DFT results

crystal; case; method; remark; result
4H-SiC; Rh_Si defect, 4H polytype, charge -2, spin 3/2, on the hexagonal site of Si, about C3v symmetry, nucleus: C with 4 Si at 1.87 to 1.91 Å, 4.79 Å from the atom with the most spin, mean of 3 alike; DFT-HSE06; -; "¹³C isotropic hyperfine parameter a_iso 3.37 MHz; anisotropic ¹³C HFC A_aniso (A∥ = A_iso + 2A_aniso) 0.43 MHz; site spin magnetisation (Voronoi-cell integration) 0.011 electrons; s-orbital spin population in the atom's PAW sphere 0.001 electrons; p-projected spin magnetization within the atom's PAW sphere 0.005 electrons"
sapphire (Al₂O₃); C_O-Cuᵢ pair, charge 0, spin 1/2, about C1 symmetry, nucleus: C with 4 Al at 1.90 to 1.99 Å and 1 Cu at 1.91 Å, part of the defect, 1.91 Å from the atom with the most spin; r2SCAN on HSE06 geometries; in a test radical the isotropic part was over 25% off the all-electron value; "¹³C isotropic hyperfine parameter a_iso 27.8 MHz; anisotropic ¹³C HFC A_aniso (A∥ = A_iso + 2A_aniso) 33.9 MHz"